- monoclinic ZrO₂ (P2₁/c, #14), scandium-carbon pair (Sc_{Zr}–C_{O}), charge +1, spin 1, on the O site with 3 Zr at a mean 2.09 Å, about C1 symmetry, nucleus: C with 1 O at 1.31 Å, 1 Sc at 2.37 Å and 3 Zr at 2.37 to 2.83 Å, part of the defect and with the most spin: r²SCAN on HSE06 geometries (remark: in a test radical the isotropic part was over 25% off the all-electron value) isotropic ¹³C hyperfine coupling constant 105 MHz, dipolar part of the ¹³C hyperfine interaction, (A∥ − A_iso)/2 -31.7 MHz
- cluster of 5 Sn atoms on a WS₂ monolayer, lowest form found, unreacted with the surface: DFT (PBEsol) (remark: the same calculation in r2SCAN+rVV10 missed its lab check) per-atom dissociation energy of the supported cluster into isolated adatoms 1.78 eV, detachment energy of one atom to an isolated adatom 2.46 eV, dissociation energy into adsorbed 3-atom and 2-atom clusters 2.92 eV